Formula, System, Functional, Remark, Result
reaction Mo((CH3)3CNH)(NH)* + H* → Mo(NH)* + (CH3)3CNH2* on Mo/N-terminated β-Mo2N(001), -, harmonic transition-state theory on rev-vdW-DF2, "this method missed its lab check on barriers; only an estimate, as no saddle converged", "log10 k_fwd (s⁻¹ per site, unit coverages) at 200 °C -11.4; log10 k_fwd (s⁻¹ per site, unit coverages) at 300 °C -7.1; log10 k_fwd (s⁻¹ per site, unit coverages) at 400 °C -4.1"
the first intermediate in the aqueous oxidation of the Ge-Si bond of Ge(OSiH3)3-SiH3 (a cluster model of SiGe under its native oxide) by H2O2, "3 further explicit waters, etchant at 1 mol/L, multistep oxidation; at this point: with the bond whole", ωB97M-V/SMD//B3LYP-D4, -, Wiberg bond order (WBO) of the germanium–silicon bond to the leaving group 0.80; partial charge on the central Ge from IAO population analysis 1.21 e; intrinsic atomic orbital (IAO) charge of the departing silicon 0.63 e
amorphous phase of In-Ga-Zn-O with 1:2:1 cation stoichiometry, "O atom (neighbours In at 2.05 Å (which has 5 O), In at 2.11 Å (5 O), In at 2.14 Å (4 O); 3.02 Å from the defect) at an O vacancy (charge 0; the missing O was bonded to 1 In and 2 Ga; nearest metals In at 1.6 Å, Ga at 1.7 Å, Ga at 2.9 Å, In at 3.1 Å and Zn at 3.4 Å)", r2SCAN meta-GGA, such values missed their lab check; a learned potential made the glass; includes a lasting rearrangement of the glass, oxygen-17 quadrupolar coupling C_Q 6.09 MHz; quadrupolar asymmetry parameter η_Q 0.42
(110) surface of ZnF₂, "ligand transfer F* + BCl3 → Cl* + BFCl2, which hands Cl to a top Zn atom (originally bonded to 5 F), cell area 1.65 nm²", r2SCAN+rVV10, -, "ΔZPE of adsorption before reaction 0.05 eV; ΔE_ZPE for the reaction, from isolated reactants to isolated products 0.01 eV"
a-InGaZnO₄, "O atom (bonded to 1 Ga and 2 Zn; 3.46 Å from the defect) at interstitial H (charge -1; as a hydroxyl; nearest metals Zn at 2.5 Å, Ga at 2.6 Å, Ga at 2.6 Å, Zn at 2.7 Å and In at 3.0 Å)", HSE06 on r2SCAN geometries, "such values missed their lab check; a learned potential made the glass; it may ionize in a larger cell; metals trap two of the electrons, and in HSE06 such forms are almost never as stable as charge +1; includes a lasting rearrangement of the glass; the sign means little, as η is near 1", oxygen-17 quadrupolar coupling C_Q -2.86 MHz
MeCHO adsorbed on amorphous SiO2 with 4.1 Si-CH3 per nm², "coverage 0.69 per nm², intact", r2SCAN+rVV10, "one small patch, and a learned potential made the glass; at best metastable, as a reacted form is lower in r2SCAN+rVV10", net charge of the adsorbed species by Bader partitioning 0.00 e; ΔE_vac on adsorption 0.13 eV
gas-phase reaction Ti(NHMe)4 → Ti(NHMe)3 + NHMe, -, a collision-limit estimate on PBE0-D3(BJ), not checked against measurements, "maximum possible log10 k∞ at 200 °C, k∞ in s⁻¹ -17.0; maximum possible log10 k∞ at 300 °C, k∞ in s⁻¹ -10.7; maximum possible log10 k∞ at 400 °C, k∞ in s⁻¹ -6.4"
dissociative ionization of gaseous Zr(SiH₃)Cl₃ to ZrCl₃⁺ + SiH₃ + 2e⁻ by electron impact, -, CCSD(T)//ωB97X-D3(BJ), not checked against measurements, thermodynamic threshold (T = 0 K) 10.24 eV
(213̄0) 180° domain wall in wurtzite GaN, "stepped IDB* (a kink each 2½ cells), propagating through movement of those kinks, under -1% c-plane biaxial strain", r2SCAN+rVV10, not checked against measurements, domain-wall energy 414 mJ/m²; domain-wall migration barrier per unit area 227.1 mJ/m²; zero-barrier field for rigid domain-wall motion at 0 K 28 MV/cm; polarisation difference between the two domains separated by the wall 276.6 μC cm⁻²
"Si(GeH₃)(OH)₂-H + H2O (aqueous Si-H cleavage, SiGe cluster model)", "+3 explicit H2O, pure H2O, associative", LC-ωPBE-D3(BJ)/SMD//B3LYP-D4, this method missed its lab check, "Gibbs free energy of the reactant complex relative to the separated reactants at 25 °C 9.4 kJ mol⁻¹; free energy of the adduct intermediate relative to the isolated reactants at 25 °C 94.4 kJ mol⁻¹; Gibbs free energy ΔG at 25 °C of the second transition state, in which the Si–H bond breaks and hydrogen is transferred, referenced to infinitely separated reactants 101.3 kJ mol⁻¹; Gibbs free energy of the product complex relative to the separated reactants at 25 °C -64.7 kJ mol⁻¹"
aqueous species SnCl₃(OH)₃²⁻, "octahedral, S = 0", B3LYP-D4/C-PCM with no outer waters, -, minimum Sn–Cl bond length 2.519 angstrom; longest Sn–Cl bond length 2.553 angstrom; minimum Sn–OH bond distance 2.056 angstrom; longest Sn–OH bond 2.061 angstrom
"Si dangling bond with mixed back-bonding (two O, one Si) near SiO₂-covered Si(110)", "1.4 Å into the amorphous SiO2 from interface 1, total charge 0, reaction: Si-H → bare Si + H on a nearby anion", r2SCAN + transition-state theory with a kT/h prefactor, one path at one site in one model; the same calculation in HSE06 missed its lab check, "log₁₀ of the forward reaction rate (s⁻¹) including zero-point energy at 125 °C -29.2; log₁₀ of the forward reaction rate (s⁻¹) including zero-point energy at 400 °C -11.8; log10 of the backward rate constant in s⁻¹, including ZPE correction, at 125 °C 4.6; log10 of the backward rate constant in s⁻¹, including ZPE correction, at 400 °C 8.2"
"hydrogenated amorphous silicon, with 10% H (modelled as H12Si108)", "reaction Si-H + H2 → Si-H + H2 of one molecule with one Si-H bond, at one 1.5 Å bond picked as typical, with the attacked Si bonded to H at 1.50, Si at 2.33, Si at 2.35 and Si at 2.48 Å, and the leaving H to 1 Si", r2SCAN on r2SCAN+rVV10 geometries, not checked against measurements; a learned potential made the glass; some cells of the glass have a lower form, energy of the molecular precursor state relative to the gas-phase molecule plus the empty glass 0.23 eV
bare Co(0001), "surface Co atom (bonded to 9 Co, and to C and O of the adsorbate; 0.1 Å above the adsorbate-free surface's top heavy atom) beside intact adsorbed MeCHO, coverage 1.19 per nm²", RPBE ΔSCF on r2SCAN+rVV10 geometries, about the mean of a spin-split line, cobalt 2p3/2 core-electron binding energy shift (ΔCEBE) from the same level in the substrate 0.00 eV
amorphous Si₃N₄ surface with 4.3 NH₂ nm⁻² and 4.3 NH nm⁻², "H2O adsorbed on a full inhibitor layer of HCOOH (bound by HCOOH + NH2* → CHO2* + NH3; 4.3 per nm²), supercell area of 1.16 nm²", transition-state theory on HSE06-D3(BJ)//r2SCAN+rVV10, r2SCAN+rVV10 missed its lab check on layers' densities and losses; one patch of a glass that a learned potential made; the slab has a lower form, "Arrhenius activation energy for molecular desorption (250 °C) 0.36 eV; lg(k_des/s⁻¹), molecular desorption, T = 150 °C 11.2; lg(k_des/s⁻¹), molecular desorption, T = 250 °C 12.1; lg(k_des/s⁻¹), molecular desorption, T = 350 °C 12.6; lg(k_des/s⁻¹), molecular desorption, T = 450 °C 13.0"
Si-H cleavage by HF₂⁻(aq) in Si(SiH₃)F₂-H (cluster model for Si), "associative attack at 1 molar etchant, with 3 more water molecules included explicitly", ωB97M-V/C-PCM//B3LYP-D4, this method missed its lab check, maximum Gibbs energy rise from the reactants or any minimum to a later transition state at 25 °C 36.5 kJ mol⁻¹; log10 of the Eyring rate constant per bond (s⁻¹) at 25 °C and 1 M etchant 6.4
nitrogen atom replacing oxygen in a free-standing SnO monolayer, -, HSE06 hybrid DFT, such values missed their lab check, (+1/0) defect level above the top of the valence band 0.47 eV; (+1/0) defect level below the bottom of the conduction band 3.52 eV; (+1/0) charge transition level relative to the vacuum level -5.63 eV; (0/−1) defect level above the top of the valence band 1.38 eV; (0/−1) defect level below the bottom of the conduction band 2.61 eV; (0/-1) charge transition level relative to the vacuum level -4.72 eV
gas-phase abstraction reaction of ReCl₅ with SiH₃ to give ReCl₄ and SiH₃Cl, -, r2SCAN-D4//ωB97X-D3(BJ), the same calculation in ωB97M-V missed its lab check on transition metals' reaction enthalpies; strong spin-orbit coupling is left out, reaction enthalpy ΔH_r (298 K) -164.3 kJ mol⁻¹
a single C adatom on Mo(110), -, transition-state theory on RPBE with r2SCAN+rVV10's prefactor, the same calculation in r2SCAN+rVV10 missed its lab check on barriers, "rate constant k_hop(25 °C) per path, easiest direction 8.7e-05 s⁻¹; rate constant k_hop(100 °C) per path, easiest direction 0.22 s⁻¹; rate constant k_hop(250 °C) per path, easiest direction 1700 s⁻¹; rate constant k_hop(400 °C) per path, easiest direction 250000 s⁻¹"
gaseous TiEt⁻, "triplet, anion of: ethyltitanium", ωB97X-D3(BJ), -, Hirshfeld partial charge on titanium -0.53 e; Hirshfeld (stockholder) charge of the coordinated ethyl group -0.47 e; Hirshfeld spin on Ti 1.98; Hirshfeld spin population of the C2H5 ligand 0.02
amorphous In-Ga-Zn oxide (In:Ga:Zn = 1:3:6), "Zn atom (bonded to 4 O; 3.75 Å from the defect) at an O vacancy (charge 0; the missing O was bonded to 1 In and 2 Zn; nearest metals Zn at 1.6 Å, Zn at 1.7 Å, In at 1.9 Å, Zn at 3.0 Å and Zn at 3.0 Å)", LAK on r2SCAN geometries, "such values missed their lab check; a learned potential made the glass; the sign means little, as η is near 1", ⁶⁷Zn quadrupole coupling constant (C_Q) -13.8 MHz
"(110) facet of RhAl, Al/Rh-terminated, with adsorbed CH₃C", A = 1.01 nm², RPBE//rev-vdW-DF2, not checked against measurements, "mean reaction energy per adsorbate for forming the adlayer from CH₄(g) and H₂(g), at 1.0 nm⁻² 2.78 eV; mean reaction energy per adsorbate for forming the adlayer from CH₄(g) and H₂(g), at 2.0 nm⁻² 2.82 eV; mean reaction energy per adsorbate for forming the adlayer from CH₄(g) and H₂(g), at 4.0 nm⁻² 3.08 eV; mean reaction energy per adsorbate for forming the adlayer from CH₄(g) and H₂(g), at 4.9 nm⁻² 3.13 eV; mean reaction energy per adsorbate for forming the adlayer from CH₄(g) and H₂(g), at 5.9 nm⁻² 3.22 eV; mean reaction energy per adsorbate for forming the adlayer from CH₄(g) and H₂(g), at 6.9 nm⁻² 3.30 eV"
"thermal ALD of Mo3Si on Si-terminated Mo3Si(110) from MoI4, then SiH3Cl", "doses: 10 Pa for 2 s then 100 Pa for 10 s, with 5 s purges", a mean-field microkinetic model on rev-vdW-DF2 (worse than guessing on published processes), "this model missed its lab check; growth from the precursor alone may be false; some by-products' volatility is assumed; by-products leave only because the model's crowding weakens their binding; unlimited, CVD-like growth from an endless supply of gas, off the film's composition", net growth per cycle (GPC) of Mo at 400 °C 6600 atoms/nm²; net growth per cycle (GPC) of Si at 400 °C 13000 atoms/nm²
Zn at the Σ13 (320)[001] symmetric tilt grain boundary in fcc Cu, "segregation site: most compressed Cu, boundary area per solute atom = 0.69 nm²", r2SCAN meta-GGA, this method missed its lab check, "solute segregation energy, referenced to a substitutional site in bulk Cu (negative values favour segregation) -0.02 eV"